Compound & Symmetry & Case & Theory & Remark & Result \\
\hline
TaNb₂N₃ & R32 & neutral Nb monovacancy (VNb), biaxially strained by -1% in the (0001) plane, cell of 24 atoms & DFT-PBE & - & net spin moment of the cell 1.013 μB; largest spin moment on one atom 0.140 μB \\
Zr3MoC4 & R-3m & neutral C vacancy (next to 6 Zr), 32-atom cell & DFT (LDA) & - & density of states within about 0.4 eV of the Fermi level 0.289 states/eV per atom \\
NbH & I4/mmm & (001) surface, 11.8 Å film & WC & doubtful: it includes the strain energy of another functional's geometry & surface energy 2.72 J/m² \\
Zr3Se4Te2 & P3m1 & neutral Te vacancy (site 1 of 2), 36-atom cell, from the pure elements & rVV10 & - & defect formation energy 2.77 eV \\
chalcopyrite silver indium ditelluride(110) slab & - & 4.5 Å thick layer & HSE06@PBE & - & ionization potential 5.93 eV \\
YCl (yttrium monochloride) & R-3m & atomically thin sheet, 2-layer-thick film & DFT (LDA) & - & work function 4.89 eV \\
PbSe (lead(II) selenide) & Cmcm & atomically thin sheet, layer number N = 1 & PET-OMAD-S (machine-learned potential) & doubtful: it includes the strain energy of another functional's geometry & energy of formation -0.42 eV per atom \\
Ag₂CuSn & Pmn2₁ & - & DFT-PBE & - & theoretical band gap 0.00 eV \\
TiSn₂S₆ & - & atomically thin sheet & DFT-PBEsol & - & energy of formation -0.69 eV per atom \\
RuCu₂Al₆ & P-3m1 & neutral Ru monovacancy (VRu), calculated in a cell of 36 atoms & WC & - & density of states within about 0.4 eV of the Fermi level 0.361 states/eV per atom \\
Li8SnWO8 & P-1 & - & PBEsol0 & - & theoretical band gap 4.08 eV \\
W₃Mo₂ & C2/m & - & DFT-PBEsol & - & volume 15.6 Å³ per atom \\
IrPd₂NiGe₂ & P-4m2 & neutral Ge-on-Ir antisite defect (GeIr), calculated in a cell of 24 atoms & DFT (LDA) & doubtful: the average over energy may be far from the value at the Fermi level itself, and can even change the other way & density of states within about 0.4 eV of the Fermi level 0.345 states/eV per atom \\
CuAg₃SO & R3m & - & DFT (r2SCAN) & - & mean electron mass 0.51 electron masses \\
SiSn(11-20) slab & R-3m & 8.5-Å-thick slab passivated with hydrogen & DFT-PBE & - & theoretical smallest direct gap 0.923 eV \\
SnSiGeO₆ & P1 & neutral H interstitial (Hᵢ), 27-atom cell, chemical potentials of the pure elements & DFT (r2SCAN) & doubtful: it includes the strain energy of another functional's geometry & defect formation energy 0.99 eV \\
NbMoN₂ & P-6m2 & - & SevenNet-l3i5 (machine-learned potential) & - & lowest optical phonon at the zone centre (negative if imaginary) 113.8 cm⁻¹ \\
Sn₂S₃Se & Cm & atomically thin sheet, 2-layer-thick film & MACE-MPA-0+D3(BJ) (machine-learned potential) & - & cleavage energy 0.37 J/m² \\
Hf₂Zr₂TiN₅ & R3m & neutral H interstitial (Hᵢ), 40-atom cell, chemical potentials of the pure elements & DFT-PBEsol & - & defect formation energy 1.40 eV \\
SnSiO₄ & Cmmm & - & PBE0@PBE & - & theoretical widest gap near the Fermi level 4.770 eV; theoretical gap between filled and empty levels 4.770 eV \\
CoPd(001) slab & C2/m & 4.4 Å thick layer & BLYP & - & net moment 1.16 μB per atom \\
Ga₂TeSe & R3m & atomically thin sheet, 3-layer-thick film & HSE06@PBE & doubtful & electron affinity 4.55 eV \\
MoAl₅ & P6₃22 & neutral Al-on-Mo antisite defect (AlMo), calculated in a cell of 48 atoms & DFT (r2SCAN) & - & mean outward shift of the defect site's first shell of neighbours 0.047 Å; largest shift of a host atom 0.078 Å \\
NbPt2 & Immm & (010) surface, 4.0 Å film & DFT-PBEsol & doubtful & density of states within about 0.2 eV of the Fermi level 0.783 states/eV per atom \\